Calculated properties

formula	space group	system	functional	remark	N(E) within ~0.2 eV of E_F [states/eV per atom]
AgAl7	R-3m	(11-20) surface, 4.3 Å film	SOGGA	-	0.424
Ag3RhZn4 (110)	P4/mmm	10.8 Å slab	PBEsol	doubtful	0.338
Ge2LaNi2Ti (11-20)	P-3m1	8.2 Å slab	r2SCAN	-	0.855
1T'-WTe2	P21/m	sheet, 3 layers	r2SCAN+D3(BJ)	-	0.154
Mg3Sc3CuGe2	P-62m	(10-10) surface, 18.1 Å film	r2SCAN	-	0.418
Mo3CrC4	Imm2	(100) surface, 7.1 Å film	HLE17	-	0.497
Ba2Bi2In3	-	(100) surface slab, ~12 Å thick, indexed on the ordered crystal's axes, outermost Bi replaced by Sb	PBEsol	-	0.493
InMg2Rh3 (100)	Cmmm	11.0 Å slab	HSEsol	-	0.357